Computed values

Compound; Space group; Functional; Shortest interatomic contact [angstrom]
Na5Cl3Br2; C2/m; DFT-PBEsol; 2.768
monoclinic PdPtS2; P2/m, monoclinic; DFT-PBE; 2.325
monoclinic Ta5NbC6; C2/m, monoclinic; DFT-PBEsol; 2.207
monoclinic ordered Ta0.5Nb0.5C; C2/m, monoclinic; DFT-PBE; 2.226
monoclinic ordered Hg0.25Zn0.75S; Cm, monoclinic; DFT-PBE; 2.340
monoclinic SiGe2N4; P2_1/m, monoclinic; DFT-PBEsol; 1.734
M'-YTaO4; P2/c; DFT-PBEsol; 1.876
monoclinic MgSiO3 (magnesium metasilicate); C2/m, monoclinic; DFT-PBE; 1.630
monoclinic TiSiO4 (titanium orthosilicate); C2/m, monoclinic; DFT-r2SCAN; 1.769
monoclinic WTiO4; P2_1/c, monoclinic; DFT-PBE; 1.984
monoclinic In2GaAl2P5; Cm, monoclinic; DFT-PBE; 2.378
monoclinic LiCuO2; C2/m, monoclinic; DFT-PBEsol; 1.833